Calculated properties

compound  case  functional  remark  result
SiI$_{3}$N(CH$_{3}$)$_{2}$ adsorbed on the (131) surface of C54-phase TiSi$_{2}$ with mixed Si/Ti termination (lattice parameters a < b < c)  -  r²SCAN+rVV10//rev-vdW-DF2  the same calculation in rev-vdW-DF2 missed its lab check; an adsorbed state has a lower form, perhaps behind a barrier; some starts fell apart, so it may be short-lived  energy of adsorption (negative = exothermic) -1.77 eV; formation energy relative to CH$_{4}$(g), NH$_{3}$(g), SiH$_{4}$(g), HI(g) and H$_{2}$(g) -2.30 eV
adsorbed C$_{2}$H$_{4}$ on bare Al(111)  adsorbed as the whole molecule, 0.91 per square nanometre  vdW-DF2  the same calculation in r2SCAN+rVV10 missed its lab check; the slab relaxes otherwise than in r2SCAN+rVV10  adsorption energy, defined as E(adsorbate/surface) − E(surface) − E(free adsorbate) -0.18 eV
SiH2Cl2 adsorbed on Si-terminated MnP-type RhSi(011) (axes b < a < c) precovered with 4.4 CH2CHCH2 per nm²  1.58 nm² cell  RPBE//rev-vdW-DF2  the same calculation in rev-vdW-DF2 missed its lab check on clean surfaces  energy of adsorption (negative = exothermic) 0.17 eV
CH$_{3}$CH(CH$_{3}$)OH on the methylcyclopentadienyl-modified Ir(111) slab (initial MeCp surface density 1.9 per nm²)  supercell area of 1.61 nm²  optB88-vdW//rev-vdW-DF2  the same calculation in rev-vdW-DF2 missed its lab check on clean surfaces  energy of adsorption (negative = exothermic) -0.77 eV
RhCl3 on the (100) surface of rhodium  -  RPBE//rev-vdW-DF2  the same calculation in rev-vdW-DF2 missed its lab check; a pose with a barely broken bond is lower; some starts fell apart, so it may be short-lived  energy of adsorption (negative = exothermic) -3.51 eV; ΔE$_{f}$ (vs. Rh(s), HCl(g), H$_{2}$(g)) -1.29 eV
CoCp(CO)2 adsorbed on Si-terminated CoSi2(111) precovered with 2.0 (Cp) per nm²  supercell area of 1.49 nm²  optB88-vdW//rev-vdW-DF2  the same calculation in rev-vdW-DF2 missed its lab check on clean surfaces; the search may have missed a lower arrangement of the layer  energy of adsorption (negative = exothermic) -1.36 eV; E$_{ads}$ − E$_{ads}$(clean surface), positive if weaker -0.03 eV
SiF$_{4}$ adsorbed on GaN(0001) with NH$_{2}$ on 3/4 of the top Ga atoms and NH$_{3}$ on the remaining 1/4  adsorbed as the whole molecule, 0.95 per square nanometre  ωB97M-V//r²SCAN+rVV10  not checked against measurements; the slab has an unscreened polarization field  adsorption energy, defined as E(adsorbate/surface) − E(surface) − E(free adsorbate) -0.33 eV
Zn(C$_{2}$H$_{5}$)$_{2}$* on N(CH$_{3}$)$_{2}$-precovered Mo(110), 3.6 N(CH$_{3}$)$_{2}$ nm⁻²  supercell area of 1.12 nm²  r²SCAN+rVV10//rev-vdW-DF2  the same calculation in rev-vdW-DF2 missed its lab check on clean surfaces; the layer rearranges into a higher form than its reference, and a lower one may exist; an adsorbed state may be short-lived  energy of adsorption (negative = exothermic) -0.83 eV
CHF$_{3}$ adsorbed on the clean m-HfO$_{2}$(001) surface  adsorbed as the whole molecule, 0.95 per square nanometre  HSE06-D3//r²SCAN+rVV10  not checked against measurements; the surface is metastable, as it has a lower form; a bond of the surface opens  adsorption energy, defined as E(adsorbate/surface) − E(surface) − E(free adsorbate) -0.56 eV
Si2H6 adsorbed on Ni/Si-terminated NiSi(111) precovered with 8.6 CO per nm²  1.16 nm² cell  RPBE//rev-vdW-DF2  the same calculation in rev-vdW-DF2 missed its lab check on clean surfaces; the surface itself rearranges  energy of adsorption (negative = exothermic) 0.31 eV
ZrF4 adsorbed on Al-terminated D023-ZrAl3(110)  -  RPBE//rev-vdW-DF2  the same calculation in rev-vdW-DF2 missed its lab check  energy of adsorption (negative = exothermic) -1.07 eV; ΔE$_{f}$ (vs. Zr(s), HF(g), H$_{2}$(g)) -7.54 eV
HNMe2 adsorbed on a free monolayer of MoSe2  coverage 0.66 per nm², intact  HSE06-D3//r²SCAN+rVV10  not checked against measurements  adsorption energy, defined as E(adsorbate/surface) − E(surface) − E(free adsorbate) -0.48 eV
MoF$_{6}$ on Si-terminated tetragonal MoSi$_{2}$(112) with 14.5 preadsorbed F atoms per nm²  supercell area of 1.24 nm²  rev-vdW-DF2  this method missed its lab check on clean surfaces; the surface itself rearranges; the layer rearranges into a lower form than its reference; it may split as it lands; the layer has a lower arrangement that the search missed; may include a further rebuilding of the surface  energy of adsorption (negative = exothermic) -0.53 eV
SF$_{6}$ adsorbed on fluorinated bixbyite In$_{2}$O$_{3}$(111) with 3.4 bridging F per nm²  adsorbed as the whole molecule, 0.56 per square nanometre  r²SCAN+rVV10  not checked against measurements  adsorption energy, defined as E(adsorbate/surface) − E(surface) − E(free adsorbate) -0.47 eV
N$_{2}$H$_{4}$ adsorbate on Ru(0001) with a preadsorbed Me-amd density of 3.1 nm⁻²  1.59 nm² cell, Me-amd: N,N'-dimethylacetamidinate  rev-vdW-DF2  this method missed its lab check on clean surfaces  energy of adsorption (negative = exothermic) -0.69 eV
SiF$_{4}$ on clean In$_{0.5}$Ga$_{0.5}$As(110)  adsorbed as the whole molecule, 0.69 per square nanometre  ωB97M-V//r²SCAN+rVV10  the same calculation in r2SCAN+rVV10 missed its lab check; the alloy is an ordered stand-in  adsorption energy, defined as E(adsorbate/surface) − E(surface) − E(free adsorbate) -0.44 eV
WO$_{2}$Cl$_{2}$ on Si-terminated tetragonal WSi$_{2}$(112) with 12.1 preadsorbed O atoms per nm²  supercell area of 1.24 nm²  r²SCAN+rVV10//rev-vdW-DF2  the same calculation in rev-vdW-DF2 missed its lab check on clean surfaces; the surface itself rearranges; the layer rearranges into a higher form than its reference, and a lower one may exist; an adsorbed state may be short-lived; it may split as it lands; may include a further rebuilding of the surface  energy of adsorption (negative = exothermic) -1.93 eV; E$_{ads}$ − E$_{ads}$(clean surface), positive if weaker 1.39 eV
ZrCl$_{4}$ on AlN(10-10) capped by one F per surface Al and one H per surface N  adsorbed as the whole molecule, 1.08 per square nanometre  r²SCAN+rVV10  not checked against measurements  adsorption energy, defined as E(adsorbate/surface) − E(surface) − E(free adsorbate) -1.40 eV
SiH(NMe2)3 adsorbed on hydroxylated rutile SnO2(110), with 4.7 terminal OH and 4.7 bridging OH per nm²  adsorbed as the whole molecule, 0.78 per square nanometre  ωB97M-V//r²SCAN+rVV10  not checked against measurements; depends on the slab's thickness; at best metastable, as a reacted form is lower in r2SCAN+rVV10  adsorption energy, defined as E(adsorbate/surface) − E(surface) − E(free adsorbate) -0.80 eV
SiH$_{3}$Cl at Ni-terminated Ni$_{2}$Si(100) (δ phase, b < a < c axis convention) precovered by 5.7 CO per nm²  supercell area of 1.05 nm²  optB88-vdW//rev-vdW-DF2  the same calculation in rev-vdW-DF2 missed its lab check on clean surfaces; the layer rearranges into a higher form than its reference, and a lower one may exist; it may split as it lands  energy of adsorption (negative = exothermic) -1.33 eV; E$_{ads}$ − E$_{ads}$(clean surface), positive if weaker 0.37 eV
clean p(2×2) Ge(100) with tilted (buckled) surface dimers and adsorbed MoOCl$_{4}$  adsorbed as the whole molecule, 0.78 per square nanometre  rev-vdW-DF2//r²SCAN+rVV10  the same calculation in r2SCAN+rVV10 missed its lab check; at best metastable, as a reacted form is lower in r2SCAN+rVV10  adsorption energy, defined as E(adsorbate/surface) − E(surface) − E(free adsorbate) -2.17 eV
SiMe3(NMe2) adsorbed on Si(111), with one OH on each top Si atom  adsorbed as the whole molecule, 0.87 per square nanometre  HSE06-D3//r²SCAN+rVV10  not checked against measurements; an idealized termination  adsorption energy, defined as E(adsorbate/surface) − E(surface) − E(free adsorbate) -0.75 eV
SiMe3Cl adsorbed on β-Si3N4(10-10) with 4.5 NH2 and 4.5 NH per nm²  adsorbed as the whole molecule, 0.76 per square nanometre  rev-vdW-DF2//r²SCAN+rVV10  not checked against measurements  adsorption energy, defined as E(adsorbate/surface) − E(surface) − E(free adsorbate) -0.57 eV
HBr adsorbed on hydroxylated α-quartz SiO$_{2}$(10-10) (7.6 vicinal SiOH nm⁻²)  adsorbed as the whole molecule, 0.76 per square nanometre  HSE06-D3//r²SCAN+rVV10  the same calculation in r2SCAN+rVV10 missed its lab check  adsorption energy, defined as E(adsorbate/surface) − E(surface) − E(free adsorbate) -0.39 eV